First-principles data

MnCl (manganese chloride) [#63]
functional: r2SCAN+U+rVV10
energy of formation: -0.87 eV/atom